Simulation summary

r2SCAN+rVV10 gives cadmium tin phosphide (110) grown on gallium arsenide (110) a work of separation of 1.67 J/m2, a minimum film–substrate interatomic distance of 2.32 Å and a dipole-induced energy shift at the interface of 0.00 eV.

dielectric-dependent PBE0 gives Al0.6Mg0.4O1.3/4H-SiC (remark: a learned potential made the glass) a calculated Eg of the dielectric of 6.853 eV.

r2SCAN+rVV10 with HSE06 band edges predicts that YMg(100) on a strontium manganite (100) substrate (remark: this method failed a lab check: a barrier's change between two metals on one substrate) has a Schottky barrier Φn of 0.00 eV and a Schottky barrier Φp of 1.95 eV.

HSE06 with r2SCAN's spin-orbit shift predicts that a Sb2Te2Se/zirconium nitride bromide van der Waals heterostructure has a calculated band gap Eg of ZrNBr of 2.579 eV and a calculated band gap Eg of Sb2Te2Se of 0.762 eV.